Q: What does r2SCAN give for orthorhombic manganese iron boride MnFe<sub>3</sub>B [Amm2, orthorhombic]?
A: The ΔE<sub>f</sub> is -0.13 eV/atom.

Q: What does an independent-particle absorption spectrum (r2SCAN+U+rVV10, shifted to HSE06's gap) give for orthorhombic TiOI [Pmmn, orthorhombic] (gap: HSE06, wavelength: 589, thickness: 500)?
A: The calculated absorption onset relative to the band gap is 0.78 eV, the refractive index n (λ = 589 nm) is 2.39 and the optical birefringence at 589 nm is 0.118.

Task: estimate the r2SCAN+rVV10 result for orthorhombic chromium thiochloride [Pmma, orthorhombic].
Answer: ΔE<sub>f</sub> -1.22 eV/atom

Q: What does r2SCAN give for hexagonal trisodium borate [P-62m, hexagonal]?
A: The ΔE<sub>f</sub> is -2.09 eV/atom.

Task: estimate the r2SCAN result for spinel MgTi<sub>2</sub>O<sub>4</sub> (remark: the magnetic order is undecided).
Answer: max. atomic moment 0.65 Bohr magnetons and magnitude of the spin polarisation of the Fermi-level density of states 83 %

Task: estimate the r2SCAN+D4 result for Bi2O3 [C2].
Answer: ΔE<sub>f</sub> -1.25 eV/atom
In experiments on Bi2O3 (monoclinic, P21/c), the formation enthalpy is -574 kJ/mol (298 K).

Q: What does r2SCAN+rVV10 give for orthorhombic lithium gold sulfide LiAuS [Cmcm, orthorhombic]?
A: The crystal density is 6.71 g/cm^3, the ΔE vs. competing phases is 74 meV atom⁻¹ and the atomization energy per atom is 3.56 eV/atom.

Task: estimate the r2SCAN result for rhombohedral copper rhodium oxide Cu<sub>3</sub>Rh<sub>4</sub>O<sub>8</sub> [R-3m, rhombohedral] (remark: the magnetic order is undecided).
Answer: magnetization M 0.07 μB per atom

Task: estimate the r2SCAN result for monoclinic Sr<sub>2</sub>CdGe<sub>2</sub>O<sub>7</sub> [C2/c, monoclinic].
Answer: ΔE<sub>f</sub> -2.25 eV/atom

Q: What does r2SCAN give for Ni2Ga [P63/mmc]?
A: The mean atomic volume is 11.4 Å³/atom.

Task: estimate the r2SCAN+rVV10 result for monoclinic NiBrCl<sub>2</sub> [P2/m, monoclinic].
Answer: crystal density 3.62 g/cm^3, ΔE vs. competing phases 59 meV atom⁻¹ and atomization energy per atom 3.04 eV/atom

Q: What does r2SCAN+rVV10 give for SmYN2 [R-3m]?
A: The crystal density is 7.23 g/cm^3 and the ΔE vs. competing phases is 9 meV atom⁻¹.

Task: estimate the r2SCAN+rVV10 result for monoclinic copper uranium oxide Cu<sub>2</sub>UO<sub>4</sub> [C2/m, monoclinic].
Answer: magnetization M 0.00 μB per atom

Task: estimate the r2SCANh result for orthorhombic zinc beryllium oxide ZnBe<sub>2</sub>O<sub>3</sub> [Cmcm, orthorhombic].
Answer: magnetization M 0.00 μB per atom

Q: What does PBE give for monoclinic Mn(TeO<sub>3</sub>)<sub>2</sub> [P2<sub>1</sub>/c, monoclinic]?
A: The max. atomic moment is 2.39 Bohr magnetons, the magnetisation μ<sub>0M</sub> is 0.00 T and the magnetic energy difference ΔE = E<sub>other</sub> − E<sub>FM</sub> (lowest-energy other order) is -3 meV per magnetic atom.

Task: estimate the r2SCAN result for triclinic Rb<sub>2</sub>PdClF<sub>3</sub> [P1, triclinic].
Answer: magnetization M 0.00 μB per atom

Task: estimate the r2SCAN linear response, mean field result for tetragonal K<sub>2</sub>ReBr<sub>2</sub>Cl<sub>4</sub> [I4/mmm, tetragonal] (transition: Néel).
Answer: T_N^MFA (linear response) 42 K

Q: What does r2SCAN+D4 give for trigonal copper gold bromide CuAuBr<sub>4</sub> [P31m, trigonal]?
A: The magnetization M is 0.00 μB per atom.

Task: estimate the PBE result for tetragonal potassium manganese fluoride K<sub>4</sub>Mn<sub>3</sub>F<sub>12</sub> [I4/mmm, tetragonal].
Answer: max. atomic moment 3.61 Bohr magnetons, magnetisation μ<sub>0M</sub> 0.00 T and magnetic energy difference ΔE = E<sub>other</sub> − E<sub>FM</sub> (lowest-energy other order) -14 meV per magnetic atom

Task: estimate the r2SCAN result for orthorhombic GdAu intermetallic [Cmcm, orthorhombic].
Answer: Young's modulus of elasticity 66 GPa

Q: What does PBE force theorem, mean field give for perovskite potassium trifluoronickelate [Pm-3m, cubic] (transition: Néel)?
A: The mean-field T_N from force-theorem exchange parameters is 717 K.

Q: What does r2SCAN give for trigonal potassium aluminium sulfate [P-3, trigonal]?
A: The ΔE<sub>f</sub> is -2.06 eV/atom.

Q: What does HSE06 give for Tl2HgO2 [P-3m1]?
A: The calculated band gap is 2.11 eV.

Task: estimate the r2SCAN result for rhombohedral lanthanum indium oxide [R3c, rhombohedral].
Answer: crystal density 7.01 g/cm^3 and atomization energy per atom 5.74 eV/atom